| compound | system | theory | remark | internuclear distance r between the attacked boron and the leaving oxygen [Å] | r(B_attacked–F_molecule) [Å] | r(F_mol···H_transferred) [Å] | d(O_leaving–H_transferred) [Å] |
|---|---|---|---|---|---|---|---|
| B- and P-doped silica glass with B:P:Si = 3:2:14 (simulated as Si28B6P4O75) | reaction B-O + HF → B-F + H-O of one molecule with one B-O bond, at one 1.36 Å bond picked for a low transition state, with the attacked B bonded to 3 O, and the leaving O to 1 B and 1 Si at an angle of 139° to the bond, in the product | r2SCAN+rVV10 | the glass is a bond-switching model; the attacked bond doesn't fully break | 1.73 | 1.40 | 2.23 | 0.97 |
| borosilicate glass with four B to 15 Si (modelled as Si30B8O72) | reaction B-O + HF → B-F + H-O of one molecule with one B-O bond, at one 1.36 Å bond picked as typical, with the attacked B bonded to 3 O, and the leaving O to 1 B and 1 Si at an angle of 145° to the bond, with the molecule beside it, before it reacts | r2SCAN+rVV10 | the glass is a bond-switching model | 1.36 | 3.89 | 0.95 | 3.28 |